Computed values

When HgSnBi2 (space group R-3m) is calculated with rev-vdW-DF2, the lowest ω_opt(Γ) (< 0 if imaginary) is 48.04 cm⁻¹.
When arsenic substituting for niobium in D022 NbAl3 (11.1% As) is calculated with DFT (r2SCAN), the mean density of states in a window of roughly ±0.4 eV centred on E_F is 0.203 states/eV per atom.
We ran hybrid DFT (HSE06) on bromine substituting for oxygen in rhombohedral BaTiO3 (1 in 21) and found that its calculated max. energy gap near E_F is 3.590 eV and its calculated E_LUMO − E_HOMO is 0.000 eV. As measured, undoped BaTiO3 (tetragonal, P4mm) has a band gap of 3.3 eV.
When a (010)-oriented surface of La1 Ru1 Si2 (space group P2_1/m) (10.2 Å film) is calculated with vdW-DF2, the work function φ is 3.91 eV.
When a (100)-oriented surface of Ni3 Rh1 (space group I4/mmm) (3.5 Å film) is calculated with PBEsol+SOC, the mean density of states in a window of roughly ±0.2 eV centred on E_F is 1.758 states/eV per atom, the largest on-site spin moment is 0.880 μB and the maximum absolute local orbital moment is 0.063 μB.
When Bi1 In1 La1 Se4 Tl1 (space group P2/m) is calculated with SOGGA11, the formation enthalpy is -0.79 eV per atom.
We ran r2SCAN+SOC on bismuth substituting for germanium (next to 2 Ge, 5 Hf and 4 Mo) in Ge6 Hf5 Mo5 (space group P321) (1 in 12) (remark: doubtful: the average over energy may be far from the value at the Fermi level itself, and can even change the other way) and found that its mean density of states in a window of roughly ±0.4 eV centred on E_F is 0.616 states/eV per atom.
When germanium substituting for copper in Cu2 Hg1 S4 Sn1 (space group I-42m) (1 in 8) is calculated with DFT (LDA) (remark: doubtful: it includes the strain energy of another functional's geometry), the energy of substitution is 1.98 eV.
We ran hybrid DFT (HSE06) on Ga6 Pu1 (space group P4/nbm) (remark: not the ground state) and found that its mean density of states in a window of roughly ±0.4 eV centred on E_F is 0.201 states/eV per atom, its spin polarization ratio near the Fermi energy is 13.05 % and its largest on-site spin moment is 4.853 μB.
We ran r2SCAN+D4 on a (311)-oriented surface of fluorite CaF2 (8.2 Å film) and found that its surface energy is 1.22 J m-2. When CaF2 (Fm-3m) is measured, the surface energy is 0.45 J/m² (experimental).
We ran DFT (PBEsol) on bromine substituting for sulfur (site 2 of 3) in wurtz-stannite MgCu2SiS4 (1 in 16) and found that its net spin magnetisation per cell is 1 μB and its largest on-site spin moment is 0.241 μB.
We ran DFT (r2SCAN) on a neutral Zn vacancy in Mg2ZnO3 (space group Ama2) (24-atom cell) and found that its net spin magnetisation per cell is 2 μB and its largest on-site spin moment is 0.381 μB.